Relaxed structures from a DFT study of Cr at the coincidence interface of Cu(111) with Ti-terminated TiN(111)

They can include metastable forms and reference structures, such as a clean host or a free molecule. Learned potentials proposed many of the starting structures, and made any amorphous part.

A slab (CrCu83N27Ti36, net moment 9.8 μB), relaxed in r2SCAN with the first 30 atoms held:
147
Lattice="7.5849 4.3791 0 -7.5849 4.3791 0 0 0 34.93" pbc="T T F"
N -1.696 2.94 12.618
N 3.361 2.94 12.618
N 0.833 7.319 12.618
N 0.833 1.48 12.66
N -4.224 4.399 12.66
N 0.833 4.399 12.66
N 5.889 4.399 12.66
N -1.696 5.859 12.66
N 3.361 5.859 12.66
Ti -2.523 1.507 13.802
Ti 2.534 1.507 13.802
Ti -0.041 2.94 13.802
Ti 5.015 2.94 13.802
Ti -2.523 4.372 13.802
Ti 2.534 4.372 13.802
Ti 0.006 5.886 13.802
Ti 2.487 7.319 13.802
Ti 0.006 8.751 13.802
Cu -1.696 2.94 16.009
Cu 3.361 2.94 16.009
Cu 0.833 7.319 16.009
Cu -0.502 0.866 16.082
Cu -4.089 2.943 16.082
Cu 0.968 2.943 16.082
Cu -5.553 5.011 16.082
Cu -0.496 5.011 16.082
Cu 4.561 5.011 16.082
Cu -3.03 5.244 16.082
Cu 2.026 5.245 16.082
Cu -1.56 7.322 16.082
Ti -0.009 0.019 6.503
Ti -2.538 1.479 6.503
Ti 2.519 1.48 6.502
Ti -5.066 2.939 6.502
Ti -0.01 2.939 6.502
Ti 5.047 2.939 6.502
Ti -2.538 4.398 6.503
Ti 2.519 4.398 6.502
Ti -0.009 5.858 6.502
N -0.853 1.479 7.656
N -3.381 2.939 7.656
N 1.676 2.939 7.656
N -5.909 4.399 7.656
N -0.852 4.398 7.656
N 4.204 4.398 7.656
N -3.381 5.859 7.656
N 1.676 5.858 7.656
N -0.852 7.318 7.656
Ti 0.833 1.479 8.877
Ti -1.695 2.939 8.881
Ti 3.361 2.939 8.881
Ti -4.223 4.399 8.877
Ti 0.833 4.399 8.877
Ti 5.89 4.399 8.877
Ti -1.695 5.858 8.877
Ti 3.361 5.858 8.877
Ti 0.833 7.318 8.881
N -0.01 0.019 10.15
N -2.538 1.48 10.15
N 2.519 1.48 10.15
N -5.067 2.939 10.15
N -0.011 2.939 10.15
N 5.046 2.939 10.15
N -2.538 4.398 10.15
N 2.519 4.398 10.15
N -0.009 5.859 10.15
Ti -0.851 1.476 11.425
Ti -3.386 2.94 11.424
Ti 1.671 2.94 11.424
Ti -5.907 4.404 11.424
Ti -0.85 4.404 11.424
Ti 4.206 4.404 11.424
Ti -3.379 5.855 11.425
Ti 1.678 5.855 11.425
Ti -0.858 7.319 11.424
Cu -2.935 2.189 18.153
Cu -0.42 2.24 18.154
Cu 2.12 2.19 18.154
Cu -6.779 4.392 18.156
Cu -4.222 4.4 18.159
Cu -1.723 4.392 18.154
Cu 0.836 4.401 18.158
Cu 3.335 4.392 18.155
Cu 5.892 4.4 18.159
Cu -2.949 6.619 18.155
Cu -0.407 6.568 18.154
Cu 2.108 6.619 18.155
Cu -1.687 1.481 20.222
Cu 0.836 1.479 20.215
Cu -5.487 3.674 20.226
Cu -2.961 3.666 20.223
Cu -0.43 3.675 20.22
Cu 2.096 3.666 20.223
Cu 4.626 3.674 20.226
Cu -4.219 5.862 20.221
Cu -1.693 5.858 20.215
Cu 0.842 5.86 20.222
Cu 3.368 5.86 20.215
Cu -0.433 8.041 20.222
Cu -0.426 0.743 22.28
Cu -4.217 2.942 22.29
Cu -1.692 2.941 22.283
Cu 0.836 2.94 22.283
Cu 3.361 2.943 22.29
Cu -5.488 5.133 22.29
Cu -2.961 5.134 22.28
Cu -0.428 5.13 22.283
Cu 2.108 5.133 22.28
Cu 4.632 5.133 22.289
Cu -1.692 7.315 22.29
Cu 0.837 7.316 22.29
Cu -0.425 2.197 24.34
Cu -1.702 4.408 24.341
Cu 0.852 4.409 24.34
Cu -2.946 2.216 24.363
Cu 2.095 2.216 24.362
Cu -6.748 4.394 24.353
Cu -4.224 4.406 24.353
Cu 3.373 4.406 24.354
Cu 5.897 4.393 24.353
Cu -2.96 6.592 24.354
Cu -0.425 6.582 24.362
Cu 2.111 6.593 24.354
Cu -1.707 1.456 26.427
Cu 0.861 1.456 26.425
Cu -5.479 3.672 26.416
Cu -2.984 3.668 26.427
Cu 2.139 3.67 26.427
Cu 4.634 3.672 26.416
Cu -4.213 5.861 26.42
Cu -1.699 5.891 26.426
Cu 0.855 5.892 26.427
Cu 3.367 5.86 26.42
Cu -0.422 8.054 26.42
Cr -0.423 3.671 26.478
Cu -0.423 0.764 28.462
Cu -4.228 2.932 28.471
Cu -1.71 2.929 28.54
Cu 0.864 2.929 28.538
Cu 3.382 2.933 28.471
Cu -5.465 5.125 28.47
Cu -2.941 5.126 28.462
Cu 2.096 5.126 28.463
Cu 4.619 5.125 28.471
Cu -0.423 5.157 28.538
Cu -1.685 7.336 28.47
Cu 0.84 7.337 28.471

A slab (CrCu83N27Ti36, net moment 10 μB), relaxed in r2SCAN with the first 30 atoms held:
147
Lattice="7.5849 4.3791 0 -7.5849 4.3791 0 0 0 34.93" pbc="T T F"
N -1.696 2.94 12.618
N 3.361 2.94 12.618
N 0.833 7.319 12.618
N 0.833 1.48 12.66
N -4.224 4.399 12.66
N 0.833 4.399 12.66
N 5.889 4.399 12.66
N -1.696 5.859 12.66
N 3.361 5.859 12.66
Ti -2.523 1.507 13.802
Ti 2.534 1.507 13.802
Ti -0.041 2.94 13.802
Ti 5.015 2.94 13.802
Ti -2.523 4.372 13.802
Ti 2.534 4.372 13.802
Ti 0.006 5.886 13.802
Ti 2.487 7.319 13.802
Ti 0.006 8.751 13.802
Cu -1.696 2.94 16.009
Cu 3.361 2.94 16.009
Cu 0.833 7.319 16.009
Cu -0.502 0.866 16.082
Cu -4.089 2.943 16.082
Cu 0.968 2.943 16.082
Cu -5.553 5.011 16.082
Cu -0.496 5.011 16.082
Cu 4.561 5.011 16.082
Cu -3.03 5.244 16.082
Cu 2.026 5.245 16.082
Cu -1.56 7.322 16.082
Ti -0.01 0.02 6.502
Ti -2.538 1.48 6.502
Ti 2.519 1.48 6.502
Ti -5.067 2.939 6.502
Ti -0.01 2.939 6.502
Ti 5.046 2.939 6.502
Ti -2.538 4.399 6.502
Ti 2.519 4.399 6.502
Ti -0.01 5.859 6.502
N -0.853 1.48 7.655
N -3.381 2.939 7.655
N 1.676 2.939 7.655
N -5.909 4.399 7.655
N -0.853 4.399 7.655
N 4.204 4.399 7.655
N -3.381 5.859 7.655
N 1.676 5.859 7.655
N -0.853 7.318 7.655
Ti 0.833 1.479 8.877
Ti -1.695 2.939 8.881
Ti 3.361 2.939 8.881
Ti -4.224 4.399 8.877
Ti 0.833 4.399 8.877
Ti 5.89 4.399 8.877
Ti -1.695 5.859 8.877
Ti 3.361 5.859 8.877
Ti 0.833 7.318 8.881
N -0.01 0.02 10.15
N -2.538 1.48 10.149
N 2.519 1.48 10.149
N -5.067 2.94 10.149
N -0.011 2.94 10.15
N 5.046 2.94 10.149
N -2.538 4.399 10.149
N 2.519 4.399 10.149
N -0.01 5.859 10.149
Ti -0.851 1.476 11.425
Ti -3.386 2.94 11.424
Ti 1.671 2.94 11.424
Ti -5.907 4.404 11.424
Ti -0.851 4.404 11.424
Ti 4.206 4.404 11.424
Ti -3.379 5.855 11.424
Ti 1.678 5.855 11.424
Ti -0.858 7.319 11.424
Cu -2.936 2.189 18.154
Cu -0.421 2.241 18.154
Cu 2.12 2.19 18.154
Cu -6.779 4.393 18.155
Cu -4.221 4.401 18.158
Cu -1.722 4.393 18.155
Cu 0.835 4.401 18.158
Cu 3.334 4.393 18.155
Cu 5.891 4.401 18.158
Cu -2.949 6.62 18.154
Cu -0.408 6.569 18.154
Cu 2.107 6.62 18.154
Cu -1.688 1.482 20.222
Cu 0.836 1.482 20.215
Cu -5.487 3.677 20.222
Cu -2.961 3.666 20.222
Cu -0.43 3.675 20.223
Cu 2.095 3.667 20.223
Cu 4.625 3.675 20.222
Cu -4.216 5.862 20.222
Cu -1.692 5.86 20.215
Cu 0.841 5.862 20.222
Cu 3.363 5.859 20.215
Cu -0.433 8.047 20.222
Cu -0.428 0.754 22.286
Cu -4.222 2.941 22.284
Cu -1.692 2.941 22.285
Cu 0.834 2.941 22.29
Cu 3.361 2.941 22.285
Cu -5.486 5.134 22.285
Cu -2.955 5.131 22.284
Cu -0.428 5.131 22.285
Cu 2.099 5.13 22.286
Cu 4.626 5.132 22.284
Cu -1.694 7.32 22.284
Cu 0.835 7.322 22.284
Cu -2.953 2.214 24.347
Cu -4.221 4.405 24.347
Cu 5.895 4.405 24.347
Cu -2.958 6.593 24.348
Cu -0.426 6.591 24.348
Cu 2.101 6.59 24.348
Cu -0.425 2.214 24.358
Cu 2.1 2.214 24.358
Cu -6.747 4.405 24.352
Cu -1.689 4.402 24.352
Cu 0.837 4.401 24.357
Cu 3.364 4.402 24.351
Cu -1.683 1.489 26.412
Cu 0.84 1.488 26.431
Cu -5.483 3.668 26.402
Cu -2.958 3.68 26.401
Cu -0.422 3.673 26.432
Cu 2.101 3.674 26.431
Cu 4.637 3.679 26.402
Cu -4.223 5.868 26.412
Cu -1.695 5.865 26.401
Cu 0.839 5.858 26.412
Cu 3.375 5.866 26.402
Cu -0.423 8.048 26.401
Cu -4.218 2.945 28.449
Cu -1.69 7.324 28.449
Cu -0.449 0.715 28.453
Cu -1.736 2.945 28.453
Cu 3.414 2.946 28.453
Cu -5.458 5.094 28.454
Cu -2.953 5.135 28.455
Cu 4.631 5.135 28.455
Cu -0.449 5.176 28.454
Cu 2.127 5.175 28.453
Cu 0.839 7.324 28.456
Cr 0.839 2.945 28.689

A slab (CrCu84N27Ti36, net moment 3.5 μB), relaxed in r2SCAN with the first 30 atoms held:
148
Lattice="7.5849 4.3791 0 -7.5849 4.3791 0 0 0 34.93" pbc="T T F"
N -1.696 2.94 12.618
N 3.361 2.94 12.618
N 0.833 7.319 12.618
N 0.833 1.48 12.66
N -4.224 4.399 12.66
N 0.833 4.399 12.66
N 5.889 4.399 12.66
N -1.696 5.859 12.66
N 3.361 5.859 12.66
Ti -2.523 1.507 13.802
Ti 2.534 1.507 13.802
Ti -0.041 2.94 13.802
Ti 5.015 2.94 13.802
Ti -2.523 4.372 13.802
Ti 2.534 4.372 13.802
Ti 0.006 5.886 13.802
Ti 2.487 7.319 13.802
Ti 0.006 8.751 13.802
Cu -1.696 2.94 16.009
Cu 3.361 2.94 16.009
Cu 0.833 7.319 16.009
Cu -0.502 0.866 16.082
Cu -4.089 2.943 16.082
Cu 0.968 2.943 16.082
Cu -5.553 5.011 16.082
Cu -0.496 5.011 16.082
Cu 4.561 5.011 16.082
Cu -3.03 5.244 16.082
Cu 2.026 5.245 16.082
Cu -1.56 7.322 16.082
Cr -1.698 2.933 4.363
Ti -0.014 0.027 6.492
Ti -2.526 1.5 6.513
Ti 2.517 1.477 6.499
Ti -5.058 2.939 6.492
Ti -0.034 2.939 6.513
Ti 5.05 2.939 6.499
Ti -2.526 4.378 6.512
Ti 2.517 4.402 6.499
Ti -0.014 5.851 6.492
N 1.687 2.939 7.646
N -5.911 4.395 7.646
N 4.198 4.389 7.646
N -3.386 5.868 7.646
N 1.674 5.862 7.646
N -0.848 7.318 7.646
N -0.849 1.474 7.673
N -3.387 2.939 7.673
N -0.85 4.404 7.673
Ti 0.839 1.479 8.875
Ti -1.695 2.939 8.902
Ti 3.361 2.939 8.875
Ti -4.227 4.404 8.875
Ti 0.839 4.399 8.875
Ti 5.887 4.394 8.875
Ti -1.698 5.863 8.875
Ti 3.358 5.854 8.875
Ti 0.833 7.318 8.872
N -0.01 0.019 10.147
N -5.067 2.939 10.147
N -0.01 5.859 10.147
N -2.539 1.477 10.153
N 2.519 1.481 10.151
N -0.008 2.939 10.153
N 5.045 2.939 10.151
N -2.54 4.401 10.153
N 2.519 4.398 10.151
Ti -0.85 1.475 11.425
Ti -3.387 2.94 11.425
Ti 1.67 2.94 11.423
Ti -5.907 4.403 11.422
Ti -0.85 4.405 11.425
Ti 4.207 4.404 11.423
Ti -3.379 5.855 11.423
Ti 1.677 5.856 11.422
Ti -0.857 7.319 11.422
Cu -2.936 2.19 18.154
Cu -0.421 2.241 18.154
Cu 2.12 2.19 18.154
Cu -6.779 4.393 18.155
Cu -4.222 4.401 18.158
Cu -1.723 4.393 18.155
Cu 0.835 4.401 18.158
Cu 3.334 4.393 18.154
Cu 5.892 4.401 18.158
Cu -2.949 6.62 18.154
Cu -0.408 6.569 18.154
Cu 2.107 6.62 18.155
Cu -1.688 1.482 20.222
Cu 0.836 1.48 20.215
Cu -5.488 3.675 20.222
Cu -2.961 3.666 20.223
Cu -0.431 3.675 20.222
Cu 2.095 3.667 20.223
Cu 4.625 3.675 20.222
Cu -4.216 5.861 20.222
Cu -1.693 5.859 20.215
Cu 0.84 5.861 20.222
Cu 3.364 5.859 20.215
Cu -0.433 8.046 20.223
Cu -0.429 0.751 22.286
Cu -4.223 2.94 22.286
Cu -1.694 2.941 22.286
Cu 0.834 2.94 22.286
Cu 3.363 2.941 22.286
Cu -5.486 5.131 22.285
Cu -2.957 5.13 22.286
Cu -0.43 5.132 22.285
Cu 2.1 5.13 22.286
Cu 4.627 5.131 22.285
Cu -1.695 7.319 22.286
Cu 0.834 7.32 22.286
Cu -2.956 2.213 24.352
Cu -0.427 2.212 24.352
Cu 2.101 2.213 24.352
Cu -6.748 4.402 24.352
Cu -4.22 4.402 24.351
Cu -1.691 4.402 24.352
Cu 0.837 4.402 24.351
Cu 3.365 4.402 24.352
Cu 5.893 4.402 24.351
Cu -2.955 6.591 24.352
Cu -0.427 6.592 24.352
Cu 2.101 6.591 24.352
Cu -1.688 1.485 26.411
Cu 0.84 1.484 26.41
Cu -5.481 3.674 26.411
Cu -2.953 3.674 26.411
Cu -0.424 3.674 26.411
Cu 2.104 3.674 26.411
Cu 4.632 3.674 26.411
Cu -4.217 5.864 26.411
Cu -1.688 5.863 26.41
Cu 0.84 5.864 26.411
Cu 3.369 5.863 26.41
Cu -0.424 8.054 26.411
Cu -0.425 0.755 28.452
Cu -4.217 2.944 28.452
Cu -1.689 2.944 28.453
Cu 0.839 2.944 28.452
Cu 3.368 2.944 28.453
Cu -5.481 5.134 28.453
Cu -2.953 5.134 28.452
Cu -0.425 5.134 28.453
Cu 2.104 5.134 28.452
Cu 4.632 5.133 28.453
Cu -1.689 7.323 28.452
Cu 0.839 7.323 28.453

A slab (CrCu84N27Ti36), relaxed in r2SCAN with the first 30 atoms held:
148
Lattice="7.5849 4.3791 0 -7.5849 4.3791 0 0 0 34.93" pbc="T T F"
N -1.696 2.94 12.618
N 3.361 2.94 12.618
N 0.833 7.319 12.618
N 0.833 1.48 12.66
N -4.224 4.399 12.66
N 0.833 4.399 12.66
N 5.889 4.399 12.66
N -1.696 5.859 12.66
N 3.361 5.859 12.66
Ti -2.523 1.507 13.802
Ti 2.534 1.507 13.802
Ti -0.041 2.94 13.802
Ti 5.015 2.94 13.802
Ti -2.523 4.372 13.802
Ti 2.534 4.372 13.802
Ti 0.006 5.886 13.802
Ti 2.487 7.319 13.802
Ti 0.006 8.751 13.802
Cu -1.696 2.94 16.009
Cu 3.361 2.94 16.009
Cu 0.833 7.319 16.009
Cu -0.502 0.866 16.082
Cu -4.089 2.943 16.082
Cu 0.968 2.943 16.082
Cu -5.553 5.011 16.082
Cu -0.496 5.011 16.082
Cu 4.561 5.011 16.082
Cu -3.03 5.244 16.082
Cu 2.026 5.245 16.082
Cu -1.56 7.322 16.082
Cr -4.222 4.397 4.371
Ti 0.008 0.019 6.482
Ti -2.546 1.494 6.482
Ti 2.53 1.461 6.518
Ti -0.012 2.936 6.495
Ti 5.038 2.924 6.482
Ti -5.055 2.958 6.518
Ti -2.559 4.398 6.518
Ti 2.522 4.398 6.495
Ti -0.011 5.861 6.495
N -0.854 1.476 7.64
N 1.671 2.947 7.65
N -0.842 4.398 7.65
N 4.208 4.398 7.64
N 1.671 5.85 7.65
N -0.854 7.321 7.64
N -3.378 2.934 7.674
N -5.914 4.399 7.674
N -3.378 5.863 7.674
Ti 0.83 1.482 8.876
Ti -1.69 2.937 8.88
Ti 3.36 2.943 8.88
Ti -4.223 4.399 8.902
Ti 0.833 4.398 8.872
Ti 5.89 4.399 8.863
Ti -1.69 5.86 8.877
Ti 3.361 5.853 8.876
Ti 0.83 7.315 8.88
N -0.011 0.019 10.145
N -2.537 1.479 10.144
N -0.01 2.94 10.149
N 5.047 2.941 10.145
N 2.518 4.398 10.149
N -0.009 5.859 10.149
N 2.517 1.483 10.152
N -5.069 2.936 10.152
N -2.534 4.398 10.153
Ti -0.851 1.475 11.422
Ti -3.386 2.939 11.425
Ti 1.671 2.939 11.423
Ti -5.908 4.404 11.425
Ti -0.851 4.404 11.423
Ti 4.208 4.404 11.421
Ti -3.378 5.856 11.425
Ti 1.678 5.855 11.423
Ti -0.858 7.32 11.422
Cu -2.936 2.189 18.154
Cu -0.421 2.24 18.154
Cu 2.12 2.189 18.154
Cu -6.779 4.392 18.155
Cu -4.222 4.401 18.158
Cu -1.723 4.392 18.155
Cu 0.835 4.401 18.159
Cu 3.334 4.392 18.154
Cu 5.891 4.401 18.159
Cu -2.949 6.619 18.154
Cu -0.408 6.568 18.154
Cu 2.107 6.619 18.154
Cu -1.688 1.482 20.222
Cu 0.836 1.48 20.215
Cu -5.488 3.675 20.222
Cu -2.961 3.666 20.223
Cu -0.431 3.675 20.222
Cu 2.095 3.666 20.223
Cu 4.625 3.675 20.222
Cu -4.216 5.861 20.222
Cu -1.693 5.859 20.215
Cu 0.84 5.861 20.222
Cu 3.364 5.859 20.215
Cu -0.433 8.045 20.223
Cu -0.429 0.751 22.286
Cu -4.223 2.939 22.286
Cu -1.694 2.941 22.286
Cu 0.834 2.94 22.286
Cu 3.363 2.941 22.286
Cu -5.486 5.131 22.285
Cu -2.957 5.13 22.286
Cu -0.43 5.131 22.285
Cu 2.1 5.13 22.286
Cu 4.627 5.131 22.285
Cu -1.694 7.319 22.286
Cu 0.834 7.32 22.286
Cu -2.956 2.212 24.351
Cu -0.427 2.212 24.352
Cu 2.101 2.212 24.352
Cu -6.748 4.401 24.352
Cu -4.22 4.402 24.351
Cu -1.691 4.401 24.352
Cu 0.837 4.402 24.351
Cu 3.365 4.401 24.352
Cu 5.893 4.402 24.351
Cu -2.955 6.591 24.352
Cu -0.427 6.591 24.351
Cu 2.101 6.591 24.352
Cu -1.688 1.484 26.411
Cu 0.84 1.484 26.41
Cu -5.481 3.673 26.411
Cu -2.953 3.674 26.411
Cu -0.424 3.673 26.411
Cu 2.104 3.674 26.411
Cu 4.633 3.673 26.411
Cu -4.217 5.864 26.411
Cu -1.688 5.863 26.41
Cu 0.84 5.864 26.411
Cu 3.369 5.863 26.41
Cu -0.424 8.053 26.411
Cu -0.424 0.754 28.452
Cu -4.217 2.943 28.452
Cu -1.689 2.944 28.453
Cu 0.84 2.943 28.452
Cu 3.368 2.944 28.453
Cu -5.481 5.133 28.452
Cu -2.953 5.133 28.452
Cu -0.425 5.133 28.452
Cu 2.104 5.133 28.452
Cu 4.632 5.133 28.452
Cu -1.689 7.322 28.452
Cu 0.84 7.323 28.453
